{"compound": "SnCd₂PbAg₄S₈", "space_group": "P4̄", "method": "r2SCAN+rVV10", "computed band gap [eV]": 0.25}
{"compound": "B₅AsP₄", "space_group": "R3m", "method": "HSE06+D3", "formation energy [eV/atom]": -0.44}